Simulation summary

PBEsol gives Hf₄Mn in I4/m (in the Ta₄Mn lattice) a bulk modulus of 208 GPa.

AM05 gives V6WFe in Amm2 (+1% biaxial strain in the (001) plane, other dimensions held) a calculated band gap of 0.00 eV.